Computed values

Pt3PdNi4 [P4mm] | optB88-vdW | density of states within about 0.4 eV of the Fermi level 1.489 states/eV per atom | spin polarisation near the Fermi level -36.28 % | largest spin moment on one atom 0.749 μB
Sc4Zn3Si [R-3m], neutral Sc-on-Zn antisite (next to 8 Sc, 3 Si and 3 Zn), 32-atom cell | TM | density of states within about 0.4 eV of the Fermi level 0.804 states/eV per atom
In2AlSb3 [Cmc2_1] | vdW-DF2 | density of states within about 0.4 eV of the Fermi level 0.355 states/eV per atom
Fe3Al2Si [P6_3/mmc], neutral Fe vacancy (VFe), supercell size: 36 atoms, reference: pure elements | DFT (PBEsol) | formation energy 1.66 eV
K4PdP2S8 [P-1], Te at the S position (TeS) (site 1 of 4), 12.5% Te doping | revTPSS | theoretical widest gap near the Fermi level 1.648 eV | theoretical gap between filled and empty levels 1.648 eV
La4InTe3 [I4/mmm], (100) facet, 16.0 Å thick film | rMS-RPBEl (remark: doubtful: it includes the strain energy of another functional's geometry) | surface energy 0.42 J/m²
Pt5Ag [P4/mmm], neutral Ag vacancy (VAg), Pt-rich environment, 24 atoms per supercell | DFT (PBEsol) (remark: doubtful) | formation energy 1.54 eV
Zr6Sn2O [P4/mnc] | DFT (PBEsol) | density of states within about 0.4 eV of the Fermi level 0.705 states/eV per atom